First-principles data

We ran HSE on Zr on the Hf site in ZnCu₄Hf in F4̄3m, cubic (site fraction 1/4) and found that its density of states N(E) averaged over approximately EF ± 0.4 eV is 0.218 states/eV per atom.

When Hg on the In site (12-fold site) in In₅MnLa in P4/mmm, tetragonal (site fraction 1/20) is calculated with WC, the density of states N(E) averaged over approximately EF ± 0.4 eV is 0.582 states/eV per atom, the spin polarization near the Fermi level is -28.96 %, the total magnetization of the cell is 11.16 Bohr magnetons and the highest spin magnetic moment among all atomic sites is 3.062 Bohr magnetons.

When ScMo2In4 in I4/mmm is calculated with HSE, the density of states N(E) averaged over approximately EF ± 0.4 eV is 0.442 states/eV per atom and the highest phonon frequency at q = 0 for the cell used in the calculation is 219.9 1/cm.

We ran HISS on Sn₂CuAg₅ in Fmm2, orthorhombic and found that its density of states N(E) averaged over approximately EF ± 0.4 eV is 0.228 states/eV per atom.

We ran HSE12s on a neutral native Zr interstitial in ZrHf₂N in Pnna, orthorhombic (32-atom supercell) and found that its density of states N(E) averaged over approximately EF ± 0.4 eV is 0.434 states/eV per atom.

When S on the N site (site 5 of 5) in W₄V₂CN₅ in P3m1, trigonal (doped with 20% sulfur) is calculated with GGA-PBEsol, the density of states N(E) averaged over approximately EF ± 0.4 eV is 0.360 states/eV per atom.

When Al₃Ga₄MgBa₂ in P4̄m2, tetragonal is calculated with HSE, the density of states N(E) averaged over approximately EF ± 0.4 eV is 0.259 states/eV per atom.

We ran HSE on Nb on the Ta site (4-fold site) in Ta₅B₂Ge in Fmmm, orthorhombic (site fraction 1/20) and found that its density of states N(E) averaged over approximately EF ± 0.4 eV is 0.250 states/eV per atom.